Computed values

According to MACE-MPA-0 (machine-learned potential), orthorhombic Mo₅V₃ (space group Cmmm, #65) has a G_VRH of 82.68 GPa, an E_VRH of 226.0 GPa, a Poisson's ratio (Hill) of 0.367, a speed of sound (longitudinal, polycrystalline) of 6.673 km s⁻¹, a polycrystalline shear wave velocity of 3.061 km s⁻¹ and a θ_D from elastic constants of 417.5 K.
At the SevenNet-0 (machine-learned potential) level, rhombohedral YInTeSe (space group R3m, #160) shows a G_VRH of 15.10 GPa, an E_VRH of 39.33 GPa, a c11 of 54.90 GPa, a c12 of 19.95 GPa, a c13 of 23.53 GPa and a c33 of 54.87 GPa.
According to EAM (force field), orthorhombic Ni₃AgCu₂Al₂ (space group Pmmm, #47) has a G_VRH of 27.46 GPa, an E_VRH of 75.27 GPa, a Poisson's ratio (Hill) of 0.371, a speed of sound (longitudinal, polycrystalline) of 4.354 km s⁻¹, a polycrystalline shear wave velocity of 1.974 km s⁻¹ and a θ_D from elastic constants of 276.9 K.
According to DFT-r2SCAN, PbGe4O9 (space group C2) has a G_VRH of 50.87 GPa, an E_VRH of 133.6 GPa, a Poisson's ratio (Hill) of 0.313, a speed of sound (longitudinal, polycrystalline) of 5.596 km s⁻¹ and a polycrystalline shear wave velocity of 2.919 km s⁻¹.
According to PET-MAD-S 1.6 (machine-learned potential), CdTl4P4Se (space group R3m) has a G_VRH of 20.93 GPa, an E_VRH of 55.44 GPa, a c11 of 88.59 GPa, a c12 of 37.89 GPa, a c13 of 31.70 GPa and a c33 of 94.41 GPa.
At the MACE-MPA-0 (machine-learned potential) level, Nb5Co2 (space group I4/mmm) shows a G_VRH of 50.16 GPa, an E_VRH of 139.1 GPa, a c11 of 284.9 GPa, a c12 of 169.7 GPa, a c13 of 150.1 GPa and a c33 of 326.0 GPa.
According to MACE-MPA-0 (machine-learned potential), trigonal VTi₂Si₂C₅ (space group P3m1, #156) has a G_VRH of 65.76 GPa, an E_VRH of 171.8 GPa, a c11 of 296.1 GPa, a c12 of 134.9 GPa, a c13 of 79.89 GPa and a c33 of 196.7 GPa.
At the DFT-PBEsol level, orthorhombic AuAg₃ (space group Pmm2, #25) shows a G_VRH of 35.35 GPa, an E_VRH of 97.30 GPa, a Poisson's ratio (Hill) of 0.376, a speed of sound (longitudinal, polycrystalline) of 3.713 km s⁻¹, a polycrystalline shear wave velocity of 1.654 km s⁻¹ and a θ_D from elastic constants of 217.3 K.
According to DFT-PBEsol, cubic Rb₂LiGaF₆ (space group Fm3̄m, #225) (cell parameters taken from K₂LiGaF₆) has a G_VRH of 32.11 GPa, an E_VRH of 83.68 GPa, a c11 of 95.27 GPa, a c12 of 58.48 GPa and a c44 of 46.63 GPa.
At the rev-vdW-DF2 level, AlSeF (space group P-1) (on the lattice of AlTeF) shows a G_VRH of 7.54 GPa, an E_VRH of 16.36 GPa and a Poisson's ratio (Hill) of 0.085.
At the DFT-r2SCAN level, BaSi4O9 (space group P-6c2) shows a G_VRH of 82.19 GPa, an E_VRH of 208.0 GPa, a c11 of 248.7 GPa, a c12 of 76.82 GPa and a c13 of 95.40 GPa.
According to SevenNet-0 (machine-learned potential), orthorhombic Ba₄NiNbO₈ (space group Cmmm, #65) has a G_VRH of 29.62 GPa, an E_VRH of 78.32 GPa, a Poisson's ratio (Hill) of 0.322, a speed of sound (longitudinal, polycrystalline) of 4.343 km s⁻¹, a polycrystalline shear wave velocity of 2.224 km s⁻¹ and a θ_D from elastic constants of 291.8 K.
At the PET-MAD-S 1.6 (machine-learned potential) level, tetragonal Cs₂ZrClBr₅ (space group I4mm, #107) shows a G_VRH of 6.53 GPa, an E_VRH of 16.46 GPa, a c11 of 21.42 GPa, a c12 of 5.27 GPa, a c13 of 7.69 GPa and a c33 of 18.70 GPa.
At the DFT-PBEsol level, orthorhombic Rb₄Mg₂SnSi (space group Amm2, #38) shows a G_VRH of 7.14 GPa, an E_VRH of 18.23 GPa, a Poisson's ratio (Hill) of 0.276, a speed of sound (longitudinal, polycrystalline) of 2.855 km s⁻¹, a polycrystalline shear wave velocity of 1.587 km s⁻¹ and a θ_D from elastic constants of 154.7 K.
At the PET-OMAD-S+D3(BJ) (machine-learned potential) level, tetragonal Hg₂PbSiP₄ (space group I4̄, #82) shows a G_VRH of 28.27 GPa, an E_VRH of 75.26 GPa, a c11 of 98.58 GPa, a c12 of 61.24 GPa, a c13 of 63.13 GPa and a c33 of 95.23 GPa.
At the rev-vdW-DF2 level, trigonal HfS₂ (space group P3̄m1, #164) (cell parameters taken from HfSe₂) shows a G_VRH of 17.41 GPa, an E_VRH of 39.04 GPa, a c11 of 111.5 GPa, a c12 of 13.03 GPa and a c13 of -1.93 GPa.
According to PET-OMat-S (machine-learned potential), Sn2S2SeTe (space group P21/m) (remark: doubtful: it relaxed to a cell whose proportions differ from the given one's by over 8%) has a G_VRH of 7.87 GPa, an E_VRH of 19.38 GPa, a Poisson's ratio (Hill) of 0.232, a speed of sound (longitudinal, polycrystalline) of 2.241 km s⁻¹, a polycrystalline shear wave velocity of 1.324 km s⁻¹ and a θ_D from elastic constants of 138.6 K.
At the PET-OMat-S (machine-learned potential) level, trigonal CoAu₂Sn₂ (space group P3m1, #156) (remark: doubtful: it relaxed to a cell whose proportions differ from the given one's by over 8%) shows a G_VRH of 16.71 GPa, an E_VRH of 46.39 GPa, a c11 of 127.4 GPa, a c12 of 84.63 GPa, a c13 of 70.08 GPa and a c33 of 58.73 GPa.
At the PET-OMat-S (machine-learned potential) level, tetragonal SrTeSe₂ (space group P4mm, #99) shows a G_VRH of 10.26 GPa, an E_VRH of 28.24 GPa, a c11 of 74.82 GPa, a c12 of 61.60 GPa, a c13 of 9.35 GPa and a c33 of 55.94 GPa.
At the SOGGA level, tetragonal ordered Mg₀.₅Cd₀.₅Se (space group I4̄2d, #122) shows a G_VRH of 14.40 GPa, an E_VRH of 39.46 GPa, a c11 of 60.94 GPa, a c12 of 45.09 GPa and a c13 of 45.32 GPa.
At the PET-OMat-S (machine-learned potential) level, tetragonal Ag₇Pd₂ (space group I4/mmm, #139) shows a G_VRH of 29.28 GPa, an E_VRH of 80.09 GPa, a c11 of 141.8 GPa, a c12 of 65.69 GPa, a c13 of 93.96 GPa and a c33 of 118.5 GPa.
At the SevenNet-0 (machine-learned potential) level, orthorhombic BeCu₂GeS₄ (space group Aem2, #39) shows a G_VRH of 28.22 GPa, an E_VRH of 74.97 GPa, a highest Γ-point phonon frequency of the simulation cell of 528.5 cm-1, a total energy with respect to the I4̄-ordered phase of 18.65 meV/atom, a Poisson's ratio (Hill) of 0.329 and a speed of sound (longitudinal, polycrystalline) of 5.271 km s⁻¹.
According to PET-OMAD-S (machine-learned potential), monoclinic TiPdPt₆ (space group C2/m, #12) has a G_VRH of 83.98 GPa, an E_VRH of 226.2 GPa, a Poisson's ratio (Hill) of 0.347, a speed of sound (longitudinal, polycrystalline) of 4.397 km s⁻¹, a polycrystalline shear wave velocity of 2.129 km s⁻¹ and a θ_D from elastic constants of 289.9 K.
According to PET-MAD-S 1.6 (machine-learned potential), tetragonal Li₂RaTiSe₄ (space group I4̄2m, #121) has a G_VRH of 12.97 GPa, an E_VRH of 34.82 GPa, a c11 of 59.11 GPa, a c12 of 32.27 GPa, a c13 of 28.32 GPa and a c33 of 42.67 GPa.